| Crystal | Symmetry | System | Theory | Result |
|---|---|---|---|---|
| Li6TeO6 | R-3 | - | r2SCAN | electronic permittivity 2.90; ionic permittivity 7.80; refractive index 1.70; birefringence 0.001; reflectance below the gap 0.068; electronic polarisability 11.6 Å³ per formula unit |
| CuYBaSe₃ | Cmcm | at 600 K | r²SCAN+rVV10 | median speed (heat carriers along the best direction) 1.7 km/s; median lifetime (heat carriers along the best direction) 4.4 ps |
| Ca₃SbAs | Pmmn | - | HSE06 + SOC | undoped conductivity over relaxation time (a, 600 K) 3.4e-05 ×10¹⁸ per Ω m s; undoped conductivity over relaxation time (a, 900 K) 0.0033 ×10¹⁸ per Ω m s; undoped conductivity over relaxation time (b, 600 K) 5.2e-05 ×10¹⁸ per Ω m s; undoped conductivity over relaxation time (b, 900 K) 0.0045 ×10¹⁸ per Ω m s; undoped conductivity over relaxation time (c, 600 K) 3.1e-05 ×10¹⁸ per Ω m s; undoped conductivity over relaxation time (c, 900 K) 0.0035 ×10¹⁸ per Ω m s |
| Lu₂BaTe₄ | Pnma | - | r²SCAN+rVV10 | highest phonon frequency 172 cm-1; highest longitudinal phonon frequency at gamma 172 cm-1; mean phonon frequency 96 cm-1; Debye temperature of the mean phonon frequency 183 K; widest phonon gap 0 cm-1; zero point energy 17.8 meV/atom |
| GeS₂ | P4₂/nmc | at 300 K | r²SCAN+rVV10 | median speed (heat carriers along the worst direction) 1.5 km/s; median lifetime (heat carriers along the worst direction) 34 ps |
| CuLaTeS | P2₁/c | - | r2SCAN | rms displacement along one axis at 0 K (La) 0.037 Å; rms displacement along one axis at 0 K (Cu) 0.052 Å; rms displacement along one axis at 0 K (Te) 0.038 Å; rms displacement along one axis at 0 K (S) 0.051 Å |
| Cs2MnFe(CN)6 | Fm-3m | - | HSE06 | electronic permittivity 2.84; refractive index 1.69; birefringence 0.000; reflectance below the gap 0.065; electronic polarisability 26.2 Å³ per formula unit |
| Na6O(SO4)2 | Fm-3m | - | r2SCAN | rms displacement along one axis at 0 K (Na) 0.065 Å; rms displacement along one axis at 0 K (S) 0.044 Å; rms displacement along one axis at 0 K (O) 0.065 Å |
| NiNaH₃ | Pm3̄m | - | r²SCAN+U and HSE06 | static dielectric constant 9.2 |
| SnCoZnO₄ | Imma | - | r²SCAN+U | rms displacement at 298 K (Sn, a) 0.067 Å; rms displacement at 298 K (Sn, b) 0.053 Å; rms displacement at 298 K (Sn, c) 0.060 Å; rms displacement at 298 K (O, a) 0.075 Å; rms displacement at 298 K (O, b) 0.070 Å; rms displacement at 298 K (O, c) 0.073 Å |
| Bi₂Sr₄O | I4mm | - | r²SCAN+rVV10 | spontaneous polarisation 4.7 μC/cm²; switching barrier upper bound 0.2 meV/atom; polar well depth upper bound 0.2 meV/atom; non-polar reference's energy above the crystal 0.2 meV/atom |
| Ga₂MgGeN₄ | I4̄2m | at 600 K | r2SCAN | frequency below which heat is carried (50%) 98 cm-1; frequency below which heat is carried (90%) 179 cm-1 |